{"compound": "cubic Cs2AgPbF6", "space_group": "#225", "method": "r²SCAN", "magnetic moment [μB/atom]": 0.00}
{"compound": "rhombohedral BiMgMn2O6", "space_group": "#146", "method": "r2SCAN+U", "magnetic moment [μB/atom]": 0.70}
{"compound": "rhombohedral CoNi", "space_group": "#166", "method": "r²SCAN", "magnetic moment [μB/atom]": 1.26, "measured": "CoNi (Fm-3m): saturation moment per atom 1.2 μB (extrapolated to 0 K and infinite field, magnetic induction)"}
{"compound": "triclinic Cs4Fe2S5", "space_group": "#2", "method": "r2SCAN+rVV10", "magnetic moment [μB/atom]": 0.00}
{"compound": "tetragonal BaMnF4", "space_group": "#140", "method": "r2SCAN+U", "magnetic moment [μB/atom]": 0.00}
{"compound": "rhombohedral La2Ru3Zn", "space_group": "#166", "method": "r²SCAN", "magnetic moment [μB/atom]": 0.00}
{"compound": "monoclinic Y4PdGa", "space_group": "#15", "method": "r²SCAN", "magnetic moment [μB/atom]": 0.09}
{"compound": "orthorhombic CsCaCuF6", "space_group": "#74", "method": "r²SCAN", "magnetic moment [μB/atom]": 0.00}
{"compound": "TlMgRu2O8", "space_group": "C2/m", "method": "r²SCAN", "magnetic moment [μB/atom]": 0.25}
{"compound": "triclinic NaFe3V3O12", "space_group": "#1", "method": "r2SCAN+U", "magnetic moment [μB/atom]": 0.00}
{"compound": "monoclinic Ca2CrTaO6", "space_group": "#11", "method": "r2SCAN+U", "magnetic moment [μB/atom]": 0.00}
{"compound": "hexagonal La3Co", "space_group": "#193", "method": "r²SCAN", "magnetic moment [μB/atom]": 0.00}
{"compound": "Rb4NaHg3F12", "space_group": "Im-3m", "method": "r²SCAN", "magnetic moment [μB/atom]": 0.05}
{"compound": "monoclinic NpCCl", "space_group": "#12", "method": "r2SCAN+rVV10", "magnetic moment [μB/atom]": 0.00}
{"compound": "trigonal PbHgPuBr6", "space_group": "#149", "method": "r2SCAN+rVV10", "magnetic moment [μB/atom]": 0.00}
{"compound": "triclinic HgCd2PuO6", "space_group": "#1", "method": "r2SCAN+U", "magnetic moment [μB/atom]": 0.20}